## Ni3CuZn2 in P4/mmm
r²SCAN results
per-atom electron population of the occupied Ni(3d) states: 9.0
barycentre of the filled part of the Ni 3d band referenced to the Fermi energy: -1.74 eV
per-atom electron population of the occupied Cu(3d) states: 9.8
barycentre of the filled part of the Cu 3d band referenced to the Fermi energy: -2.88 eV
per-atom electron population of the occupied Zn(3d) states: 10
barycentre of the filled part of the Zn 3d band referenced to the Fermi energy: -7.43 eV

## AlAcH6 in #166
r²SCAN results
per-atom electron population of the occupied H(1s) states: 1.1
occupied H 1s band centre relative to the VBM: -2.33 eV

## Al2InSc2 in #65
r²SCAN results
per-atom electron population of the occupied Al(3p) states: 2.3
barycentre of the filled part of the Al 3p band referenced to the Fermi energy: -2.95 eV

## TaNb4Sn in C2/m
r²SCAN results
per-atom electron population of the occupied Ta(5d) states: 3.9
barycentre of the filled part of the Ta 5d band referenced to the Fermi energy: -1.81 eV
per-atom electron population of the occupied Nb(4d) states: 4.3
barycentre of the filled part of the Nb 4d band referenced to the Fermi energy: -1.83 eV
per-atom electron population of the occupied Sn(5s) states: 1.2
barycentre of the filled part of the Sn 5s band referenced to the Fermi energy: -8.36 eV

## SnZnAg in #12
r²SCAN results
per-atom electron population of the occupied Sn(5p) states: 3.0
barycentre of the filled part of the Sn 5p band referenced to the Fermi energy: -3.29 eV

## DyPtSi in Pnma
r²SCAN results
per-atom electron population of the occupied Dy(5d) states: 2.2
barycentre of the filled part of the Dy 5d band referenced to the Fermi energy: -3.02 eV
per-atom electron population of the occupied Pt(5d) states: 8.9
barycentre of the filled part of the Pt 5d band referenced to the Fermi energy: -4.02 eV
per-atom electron population of the occupied Si(3p) states: 3.0
barycentre of the filled part of the Si 3p band referenced to the Fermi energy: -3.37 eV

## Au2IrBa5 in #15
r²SCAN results
per-atom electron population of the occupied Ba(5p) states: 6.0
barycentre of the filled part of the Ba 5p band referenced to the Fermi energy: -14.09 eV
per-atom electron population of the occupied Ir(5d) states: 8.9
barycentre of the filled part of the Ir 5d band referenced to the Fermi energy: -1.72 eV
per-atom electron population of the occupied Au(5d) states: 9.9
barycentre of the filled part of the Au 5d band referenced to the Fermi energy: -4.52 eV

## CuC10N2H8I2Cl2 in P-1
r2SCAN+rVV10 results
per-atom electron population of the occupied C(2p) states: 2.8
occupied C 2p band centre relative to the VBM: -5.36 eV
per-atom electron population of the occupied I(5p) states: 4.9
occupied I 5p band centre relative to the VBM: -1.73 eV
per-atom electron population of the occupied Cl(3p) states: 5.6
occupied Cl 3p band centre relative to the VBM: -1.82 eV

## SnGe2Se3 in #11
r2SCAN+rVV10 results
per-atom electron population of the occupied Sn(5s) states: 1.7
occupied Sn 5s band centre relative to the VBM: -6.53 eV
per-atom electron population of the occupied Sn(5p) states: 2.0
per-atom electron population of the occupied Ge(4s) states: 1.7
occupied Ge 4s band centre relative to the VBM: -7.60 eV
per-atom electron population of the occupied Ge(4p) states: 2.1

## Ga8Cu3Pd in #221
r²SCAN results
per-atom electron population of the occupied Pd(4d) states: 9.2
barycentre of the filled part of the Pd 4d band referenced to the Fermi energy: -3.99 eV
per-atom electron population of the occupied Cu(3d) states: 9.6
barycentre of the filled part of the Cu 3d band referenced to the Fermi energy: -3.96 eV
per-atom electron population of the occupied Ga(4s) states: 1.1
barycentre of the filled part of the Ga 4s band referenced to the Fermi energy: -6.45 eV

## BaNa6I8 in #225
r2SCAN+rVV10 results
per-atom electron population of the occupied Ba(5p) states: 6.0
occupied Ba 5p band centre relative to the VBM: -11.71 eV
per-atom electron population of the occupied I(5p) states: 5.7
occupied I 5p band centre relative to the VBM: -0.95 eV

## InSc3O in #221
r²SCAN results
per-atom electron population of the occupied O(2p) states: 4.9
barycentre of the filled part of the O 2p band referenced to the Fermi energy: -7.09 eV